Compound  Symmetry  System  Theory  Result  expt.
GaAl₃As₃Sb  R3m, No. 160  -  r²SCAN  C13 33.47 GPa; C33 142.9 GPa; C44 35.81 GPa; isotropic Poisson ratio (VRH) 0.249; empirically predicted hardness H_V 6.215 GPa; isotropic aggregate V_P 5.404 km s⁻¹  -
CoPtSi₄  P4/mmm, No. 123  -  PET-OMat-S (machine-learned potential)  lowest optical phonon frequency at Γ (imaginary shown as negative) 120.5 cm⁻¹  -
Li2TaNbO6  R3  -  LAK  reciprocal of the direction-averaged inverse hole effective mass 2.056 m₀  -
Na₉Ga₄  Cmcm, No. 63  biaxially strained by +1% in the (001) plane  MACE-MPA-0 (machine-learned potential)  atomic volume 27 Å3/atom  -
eta carbide (Fe₂C)  -  spin polarisation off  WC  mean density of states in a window of roughly ±0.2 eV centred on E_F 1.785 states/eV per atom  -
SiGe  Pmna, No. 53  biaxially strained by -2% in the (001) plane  HSE06  calculated min. direct gap 1.257 eV  -
CaSc₂ZrO₆  R32, No. 155  -  PBEsol  formation enthalpy -3.4 eV per atom  -
galena (lead sulfide)  -  uniaxial [111] strain of +3.6%  GW (G0W0 from PBE)  calculated min. direct gap 0.807 eV  unstrained PbS (rocksalt, Fm-3m): smallest direct gap 0.41 eV (300 K)